Calculated properties

Cr2AlC MAX phase in P63/mmc / GGA-PBEsol / enthalpy of formation -0.2 eV/atom